Calculated properties

PBEsol ΔSCF on r2SCAN+rVV10 geometries run on clean β-Si3N4(0001) surface, C atom (bonded to F and 2 C, and to N of the surface) of intact adsorbed hexafluorobutadiene, 0.67 nm⁻² coverage (remark: its lab check passed, but had no case like this; the surface is metastable, as it has a lower form; at best metastable, as a reacted form is lower) finished: core-level C 1s binding energy (from the vacuum level of the adsorbate-free surface, calibrated to one measured line) = 294.76 eV
HSE06 on r2SCAN+rVV10 geometries run on layered hexagonal (held flat) GaN with Li on 4.17% of the cation sites and Ti on 8.33% of the cation sites, stress-free, one quasi-random Ga42Ti4Li2N48 cell (remark: not checked against measurements) finished: highest filled level relative to the wurtzite phase's (aligned at the anions) = 0.21 eV, lowest empty level relative to the wurtzite phase's (aligned at the anions) = 0.00 eV
r²SCAN run on InP (space group F-43m), interstitial Li at the P core of the Lomer edge dislocation, Burgers vector 1/2⟨110⟩, line along ⟨110⟩, glide plane (001), core structure: 5/7 ring, one defect per 16.7 Å of line (remark: this method missed its lab check in Si; may be much too strong, as the cell's other dislocations add to the shear; includes the potential of a charged line, which depends on the cell; the crystal between the cell's cores is strongly sheared) finished: binding energy to the dislocation (positive if they attract, Fermi level 0.37 eV above the valence band) = -0.02 eV, binding energy to the dislocation (positive if they attract, Fermi level 0.61 eV above the valence band) = -0.02 eV
DD-RSH-CAM run on rhombohedral LN (space group R3c), point defect Mn_Li (remark: less sure for a partly filled d or f shell; a less sure level; this method missed its lab check) finished: transition level above valence band (+1/0) = 5.30 eV, transition level below conduction band (+1/0) = 0.89 eV
HSE06 on r2SCAN geometries run on In-Ga-Zn oxide (amorphous, 1:3:6 metal atomic ratio), O atom (bonded to 1 In, 1 Ga and 2 Zn; 3.80 Å from the defect) at an O vacancy with one H 2.9 Å away (charge -1; as H on metal; the missing O was bonded to 1 Ga and 2 Zn; the metals nearest to the vacant site are Ga at 1.5 Å, Zn at 1.7 Å, Zn at 1.8 Å, Zn at 2.7 Å and Ga at 3.3 Å) (remark: such values missed their lab check; a learned potential made the glass; metals trap two of the electrons, and in HSE06 such forms are almost never as stable as charge +1; the sign means little, as η is near 1) finished: quadrupole coupling C_Q of ¹⁷O = 2.97 MHz
optB88-vdW//rev-vdW-DF2 run on splitting of W(CO)3* into co-products W(CO)2* and CO* on the (110) face of tungsten (remark: this method puts whole depositions too far uphill) finished: reaction energy (each species adsorbed separately) = -0.08 eV
HSE06 run on N vacancy with added 2 H near the interface of pseudomorphic Al0.25Ga0.75N on GaN(0001), Al0.25Ga0.75N/GaN interface 1, gallium-polar (0001) orientation of the GaN, 1.6 Å into the GaN (remark: one site in one model) finished: net spin moment (charge state -1) = 0.00 μB
r²SCAN run on InGaZnO4 (amorphous, low density, 5.24 g/cm³), O atom (bonded to 1 Ga and 3 Zn; 3.16 Å from the defect) at an O vacancy with one H 2.4 Å away (charge -1; as H on metal; the missing O was bonded to 1 Ga and 2 Zn; the metals nearest to the vacant site are Zn at 1.5 Å, Ga at 1.6 Å, Zn at 1.6 Å, Zn at 3.5 Å and Ga at 3.6 Å) (remark: such values missed their lab check; a learned potential made the glass; metals trap two of the electrons, and in HSE06 such forms are almost never as stable as charge +1) finished: quadrupole coupling C_Q of ¹⁷O = -1.94 MHz, field-gradient asymmetry η = 0.75
RPBE run on Si•(Si₂Ge) dangling bond near the HfO2/SiO2/Si0.5Ge0.5(001) interface with the Si0.5Ge0.5 held to the Si in-plane lattice, 0.5 Å into the Si0.5Ge0.5 from interface 1, the upper (001) face of Si0.5Ge0.5 against SiO2, total charge 0, reaction: Si• + H2 → Si-H + H (remark: one path at one site in one model; the bonds that change differ from those named; the same calculation in HSE06 missed its lab check) finished: reaction energy from separated reactants to separated products = 1.27 eV
r2SCAN+rVV10 run on wurtzite GaN with Sr on 12.5% of the cation sites and Zr on 12.5% of the cation sites, stress-free, one quasi-random Ga36Sr6Zr6N48 cell, lowest unconstrained path found for polarization reversal in 48 formula units finished: volume per cation site (at the transition state) = 25.93 Å³, c/a ratio (at the transition state) = 1.593, theoretical band gap (at the transition state) = 1.34 eV
LAK on r2SCAN geometries run on In-Ga-Zn oxide (amorphous, 2:1:1 metal atomic ratio), In atom (bonded to 6 O at 2.14 to 2.28 Å), melt-quench model no. 8, without defects (remark: such values missed their lab check, which had only other elements; a learned potential made the glass) finished: quadrupole coupling C_Q of ¹¹⁵In = -139 MHz
r2SCAN+rVV10 run on adsorbate-free Ru(0001), band of the antisymmetric stretch of H bonded to Ru and Si (mixed with the bend of SiH bonded to three Ru; symmetric stretch of H bonded to Ru and Si; one mode per cell) at the reacting site before the step SiH3* → SiH2* + H* (earlier: SiH4 dissociates at its bond to H), in-plane cell area of 1.0 nm² (remark: not checked against measurements; other bonds also changed, which the equation doesn't show) finished: infrared intensity (per cell, field normal to the surface) = 4.9 km/mol
HSE06 run on cubic yttrium(III) oxide, point defect Zn_Y, charge -2, spin 1/2, on the Y site with 6 O at a mean 2.28 Å, about C1 symmetry, nucleus: Y with 6 O at 2.25 to 2.36 Å, 3.15 Å from the atom with the most spin (remark: this charge is never the stable one; the isotropic part lacks core polarization) finished: isotropic ⁸⁹Y hyperfine coupling a = -18.4 MHz, axial ⁸⁹Y hyperfine coupling b (A∥ = a + 2b) = -2.30 MHz
optB88-vdW//rev-vdW-DF2 run on reaction Al(N(CH3)2)3* → Al(N(CH3)2)2* + N(CH3)2* on Al-terminated RuAl(100) precovered with 1.9 dmbd per nm², 1.61 nm² cell, dmbd: 2,3-dimethylbutadiene (remark: the same calculation in rev-vdW-DF2 missed its lab check on clean surfaces' barriers; the layer rearranges into a higher form than its reference, and a lower one may exist; it binds differently on the clean surface) finished: energy of the transition state less that on the clean surface, both relative to the gas = 2.88 eV
PBEsol + non-self-consistent spin-orbit coupling on rescaled r2SCAN geometries run on OsSi (osmium monosilicide) (space group Pm-3m), free-standing (110) slab, 2.91 nm thick,, 14-layer slab at 300 K, current in the [001] direction (remark: not checked against measurements) finished: ballistic conductance per width = 16.9 G₀/nm, ballistic conductance per cross-sectional area = 0.449 ×10¹⁵ S/m², ratio to the bulk's ballistic conductance per area = 1.27, ratio to the bulk's conductivity (at the same constant relaxation time) = 0.815
HSE06 (relaxed in HSE06) run on F_O in amorphous In-Ga-Zn-O (In:Ga:Zn = 1:4:1), site: O, original bonds: O–Ga 1.87 Å, O–Ga 2.10 Å, O–In 2.18 Å (remark: a learned potential made the glass; not checked against measurements; one site in one model; one of its charges may have a lower form) finished: transition level below conduction band (+1/-1) = -0.98 eV
PBEsol run on GaN:Sr,Ge (16.7 and 16.7 cat%, respectively), layered hexagonal structure with the layers fixed flat, zero pressure, one Ga32Sr8Ge8N48 SQS (remark: not checked against measurements) finished: lattice constant a = 3.469 Å, lattice constant c = 4.829 Å
rev-vdW-DF2 run on H-terminated Si(100)-(2×1) (one H per dimer atom), band of the C-C stretch of CH3 bonded to C (mixed with the rock of CH3 bonded to C; skeletal bend at C bonded to three C and N; the highest in wavenumber of 3 such; 4 modes per cell) at the reacting site after the step Si-H* + Mo(NtBu)2(NMe2)2 → Si-Mo(NtBu)2(NMe2)* + HNMe2, in-plane cell area of 1.2 nm² (remark: the product may have lower forms) finished: mean length of the stretching bonds = 1.538 Å
r2SCAN+rVV10 run on Pca2₁ Hf0.5Zr0.5O2 with 12.5% Tm on cation sites, compensated by vacancies on 3.12% of O sites, at zero stress, single quasirandom Hf14Zr14Tm4O62 supercell without domain walls, tensor axes: 1 long axis, 3 along P (P = 0 in fluorite) (remark: not checked against measurements; functionals disagree widely) finished: piezoelectric constant d33 = -1.2 pm/V, piezoelectric constant d33,f of a clamped film (along c) = -1.63 pm/V
r2SCAN on r2SCAN+rVV10 geometries run on amorphous SiO2 with 4.1 OH per nm², surface O atom (bonded to H and Si, and to Mg of the adsorbate; 0.4 Å below the adsorbate-free surface's top heavy atom; one of 2 alike) beside intact adsorbed MgCp2, coverage 0.69 per nm² (remark: one small patch, and a learned potential made the glass; the surface is metastable, as it has a lower form; partly dissociated, with a bond stretched by over 18%) finished: Bader charge of O (ground state) = -1.53 e, Bader charge of O (with the core hole, counting its charge) = -0.93 e, range of the initial-state O 1s shifts over the like atoms (highest less lowest) = 0.09 eV
r2SCAN+rVV10 run on Ta2O5 glass, reaction Ta-O + CH3OH → Ta-OCH3 + H-O of one molecule with one Ta-O bond, a single typical 2.03 Å bond between the attacked Ta (bound to 6 O) and the leaving O (bound to 3 Ta, angles to the bond 130° and 135°) (remark: barely checked against measurements; a learned potential made the glass; other bonds change too; probably about 0.2 eV too low, to judge by coupled cluster on molecules; the search is unsure in glasses with a metal; includes the molecule's move from another atom, where it may react more easily; the attacked bond doesn't fully break) finished: activation barrier (from the molecule's lowest state beside the bond) = 1.65 eV
harmonic transition-state theory on optB88-vdW//rev-vdW-DF2 run on Ni(CO)4* ⟶ Ni(CO)3* + CO* on Ni/Si-terminated NiSi(111) with an Cl areal density of 5.2 atoms per nm², in-plane cell area 1.16 nm² (remark: the same calculation in rev-vdW-DF2 missed its lab check on clean surfaces' barriers; an adsorbed state may be short-lived; the barrier may be far too high, as the path may not begin at the reactant's lowest pose; the layer rearranges into a higher form than its reference, and a lower one may exist; the search may have missed a lower arrangement of the layer; the barrier may be far too high, as the top wasn't joined to the reactant; no saddle, as the path falls straight to the products; may be too fast, as any rise to the separated fragments isn't counted) finished: log10 of the forward rate constant in s⁻¹ (200 °C) = 0.5, log10 of the forward rate constant in s⁻¹ (300 °C) = 2.3, log10 of the forward rate constant in s⁻¹ (400 °C) = 3.6
r2SCAN+rVV10 on rev-vdW-DF2 geometries run on hydroxylated wurtzite ZnO(0001), with 5.6 bridging OH per nm², ordered monolayer of the aminosilane C14H16F17NSi (O-H* + R-SiMe2(NMe2) → O-SiMe2R* + HNMe2, R = 1H,1H,2H,2H-perfluorodecyl), 1-molecule cell, 2.77 molecules/nm² (remark: this kind of calculation missed its lab check; the polar slab has an unscreened field; such changes were mostly too negative) finished: change in work function on coating (the step in the vacuum level, with no band bending) = 1.91 eV
G0W0@ωB97X-D3(BJ)//ωB97X-D3(BJ) run on gaseous P(NCO)3, name: tris(isocyanato)phosphine finished: binding energy of occupied level 1 (counted from the highest, with levels of like energy grouped) = 10.0 eV, binding energy of occupied level 2 (counted from the highest, with levels of like energy grouped) = 11.4 eV, binding energy of occupied level 3 (counted from the highest, with levels of like energy grouped) = 12.5 eV, binding energy of occupied level 4 (counted from the highest, with levels of like energy grouped) = 14.6 eV, binding energy of occupied level 5 (counted from the highest, with levels of like energy grouped) = 16.4 eV, binding energy of occupied level 6 (counted from the highest, with levels of like energy grouped) = 16.7 eV